Calculated properties

| crystal | case | functional | remark | a-axis optical mass m*_opt (undoped host, rigid bands, same electron concentration) [mₑ] | rigid-band optical effective mass of the undoped host along the b axis at the same electron density [mₑ] | c-axis optical effective mass of the undoped host at the same electron density in the rigid-band approximation [mₑ] |
|---|---|---|---|---|---|---|
| MgZnO2 (Pmc21) with 6.25% of the Mg sites occupied by Zr (1.3×10²¹ cm⁻³) | ordered-alloy model without spin-orbit coupling, periodic arrangement of neutral dopant atoms, undoped bulk r2SCAN cell dimensions | r2SCAN | the same calculation in HSE06 missed its lab check | 0.591 | 0.612 | 0.599 |
| MgZnO2 (Pmc21) with 6.25% of the Zn sites occupied by Ga (1.3×10²¹ cm⁻³) | ordered-alloy model without spin-orbit coupling, periodic arrangement of neutral dopant atoms, undoped bulk r2SCAN cell dimensions | LAK on r2SCAN geometries | the same calculation in HSE06 missed its lab check | 0.496 | 0.514 | 0.505 |